Calculated properties

1. monoclinic gallia, N–Cl defect pair (N_O–Cl_O), charge +1, spin 1/2, on the O site with 3 Ga at a mean 1.91 Å and the O site with 3 Ga at a mean 1.87 Å, about C1 symmetry, nucleus: Ga with 3 O at 1.83 to 1.86 Å and 1 N at 1.89 Å, 1.89 Å from the atom with the most spin: DD-PBE0 on HSE06 geometries (remark: the isotropic part lacks core polarization) ⁶⁹Ga isotropic hyperfine coupling -120 MHz, Ga-69 dipolar hyperfine constant A_dip (A∥ = A_iso + 2A_dip) 2.89 MHz
2. wurtzite gallium(III) nitride (P63mc, no. 186), Fe–Ca defect pair (Fe_Ga–Ca_Ga), charge +1, spin 5/2, about Cs symmetry, nucleus: Ga with 4 N at 1.92 to 1.97 Å, 5.29 Å from the atom with the most spin: DD-PBE0 on HSE06 geometries (remark: the ground state is unsure; the isotropic part lacks core polarization) ⁶⁹Ga isotropic hyperfine coupling -18.1 MHz, Ga-69 dipolar hyperfine constant A_dip (A∥ = A_iso + 2A_dip) 0.46 MHz